Computed values

Within G0W0 from r2SCAN, before the exciton, Mg1 Te3 Zn2 [Cc, #9] is found to have a calculated band gap by G0W0, before the exciton of 2.89 eV.